Calculated properties

4H-SiC, O at the C position adjacent to Ge at the Si position, 4H polytype, charge +1, spin 1/2, on the hexagonal site of C and the quasi-cubic site of Si, about Cs symmetry, nucleus: C with 4 Si at 1.87 to 1.89 Å, 4.64 Å from the atom with the most spin by HSE06 => principal ¹³C hyperfine value (smallest in size) 15.7 MHz, principal ¹³C hyperfine value (middle in size) 15.8 MHz, principal ¹³C hyperfine value (largest in size) 20.7 MHz, core-polarization part of the isotropic ¹³C hyperfine coupling -1.39 MHz
C (Fd-3m), substitutional Ti impurity, charge +1, spin 1/2, about C1 symmetry, nucleus: C with 4 C at 1.52 to 1.55 Å, 3.86 Å from the atom with the most spin, the higher in isotropic coupling's size of 2 such by HSE06 => principal ¹³C hyperfine value (smallest in size) 11.7 MHz, principal ¹³C hyperfine value (middle in size) 11.8 MHz, principal ¹³C hyperfine value (largest in size) 26.1 MHz, core-polarization part of the isotropic ¹³C hyperfine coupling -4.75 MHz